Computed values

When RuPd4PtSi3 (space group #38) is calculated with HISS, the mean atomic volume is 14 Å³/atom.

We ran DFT-r2SCAN on Ba2CaSe2F2 (space group #115) and found that its mean atomic volume is 27 Å³/atom.